Calculated properties

We ran HSE06 on r²SCAN geometries on MgZnO2 (Pmc21) with 12.5% of the Mg sites occupied by Nb (2.6×10²¹ cm⁻³) (ordered alloy phase, periodic dopants in the neutral charge state, undoped r2SCAN lattice vectors, spin-orbit effects omitted) (remark: not checked against measurements; unreliable, as the coarse k-mesh may polarize the carriers falsely) and found that its spin splitting of the valence band edge (minority minus majority) is 0.023 eV and its spin splitting of the conduction band edge (minority minus majority) is 0.084 eV.